Simulation summary

Q: What does GGA-PBE give for a neutral O vacancy in anti-CdI2-type silver oxide (27-atom cell, O-rich)?
A: The ΔEf is -0.43 eV.

Task: estimate the GGA-PBEsol result for substitutional S on the Cl site in a sheet of YCl (yttrium monochloride) (25% S) (remark: doubtful).
Answer: work function φ 3.91 eV

Task: estimate the GGA-PBE result for the (0001) facet of β-germanium nitride (space group P6_3/m) (7.8 Å film).
Answer: E_surf 1.94 J/m²

Task: estimate the PET-OMat-S (machine-learned potential) result for RuCuAl4 (space group R-3m).
Answer: bulk modulus B0 105 GPa

Q: What does RPBE give for the (11-20) surface of wurtzite CuCl (space group P63mc) (9.3 Å film)?
A: The E_surf is -0.03 J/m².

Task: estimate the LDA (VWN) result for substitutional Cl on the B site in AlB2-type yttrium diboride (space group P6/mmm) (under -1% of biaxial strain in the (0001) plane, 1 in 16).
Answer: mean density of states in a window of roughly ±0.4 eV centred on EF 0.268 states/eV per atom

Q: What does r²SCAN give for the (1 0 1) facet of CuAl2-type iron distannide (6.1 Å film) (remark: not the ground state)?
A: The total magnetic moment per atom is 0.78 Bohr magnetons per atom.

Task: estimate the PET-OMat-S (machine-learned potential) result for a 2D sheet of NbSnSeS3 (space group Pm) (1 layer) (remark: doubtful: it includes the strain energy of another functional's geometry).
Answer: cleaving energy -0.09 J/m²

Task: estimate the rSCAN result for the (11-20) surface of Al2PAs (space group R3m) (5.9 Å film) (remark: doubtful: it includes the strain energy of another functional's geometry).
Answer: E_surf 0.99 J/m²

Q: What does PET-OMat-S (machine-learned potential) give for YFeNiSi2 (space group I-4m2) (remark: without LO-TO splitting)?
A: The highest optical phonon frequency at Γ is 407 cm-1.

Task: estimate the GGA-PBEsol result for La2FeCoSi2 (space group P-4m2).
Answer: mean atomic volume 19.1 A^3/atom

Task: estimate the PBE+D3(BJ) result for a 2D sheet of InGaSe2 (space group P-3m1) (1 layer).
Answer: ΔEf -0.43 eV atom⁻¹